DFT results

Within DFT (r2SCAN), ZrMn6GaSn5 [P-6m2, No. 187] is found to have a states at the Fermi level per eV per atom of its element (Zr 4d) of 0.64, a states at the Fermi level per eV per atom of its element (Mn 3d) of 0.75, a states at the Fermi level per eV per atom of its element (Ga 4s) of 0.032, a states at the Fermi level per eV per atom of its element (Ga 4p) of 0.20, a states at the Fermi level per eV per atom of its element (Sn 5s) of 0.030 and a states at the Fermi level per eV per atom of its element (Sn 5p) of 0.25.
Within DFT (r2SCAN), Rh2Ga5 [C2/c, No. 15] is found to have a states at the Fermi level per eV per atom of its element (Rh 4d) of 0.28, a states at the Fermi level per eV per atom of its element (Ga 4s) of 0.038 and a states at the Fermi level per eV per atom of its element (Ga 4p) of 0.13.
LaMg5 [Cmmm] was studied in DFT (r2SCAN), where its states at the Fermi level per eV per atom of its element (La 5d) equals 1.86 and its states at the Fermi level per eV per atom of its element (La 4f) equals 0.090.
Y2ScGa2 [C2/m] was studied in DFT (r2SCAN), where its states at the Fermi level per eV per atom of its element (Y 4d) equals 0.69, its states at the Fermi level per eV per atom of its element (Sc 3d) equals 0.80, its states at the Fermi level per eV per atom of its element (Ga 4s) equals 0.013 and its states at the Fermi level per eV per atom of its element (Ga 4p) equals 0.30.
Within DFT (r2SCAN), SrNiPt [P63/mmc, No. 194] is found to have a states at the Fermi level per eV per atom of its element (Sr 4d) of 0.073, a states at the Fermi level per eV per atom of its element (Ni 3d) of 0.49 and a states at the Fermi level per eV per atom of its element (Pt 5d) of 0.24.
Within r2SCAN+rVV10, PdGeTe4 [P2/m, No. 10] is found to have a states at the Fermi level per eV per atom of its element (Pd 4d) of 0.27, a states at the Fermi level per eV per atom of its element (Ge 4s) of 0.13, a states at the Fermi level per eV per atom of its element (Ge 4p) of 0.16, a states at the Fermi level per eV per atom of its element (Te 5s) of 0.028 and a states at the Fermi level per eV per atom of its element (Te 5p) of 0.44.
Within DFT (r2SCAN), DyPt4In [F-43m] is found to have a states at the Fermi level per eV per atom of its element (Dy 5d) of 0.32, a states at the Fermi level per eV per atom of its element (Pt 5d) of 0.46, a states at the Fermi level per eV per atom of its element (In 5s) of 0.057 and a states at the Fermi level per eV per atom of its element (In 5p) of 0.62.
Sc2FeAl3 [P63/mmc, No. 194] was studied in DFT (r2SCAN), where its states at the Fermi level per eV per atom of its element (Sc 3d) equals 0.98, its states at the Fermi level per eV per atom of its element (Fe 3d) equals 1.10 and its states at the Fermi level per eV per atom of its element (Al 3p) equals 0.19.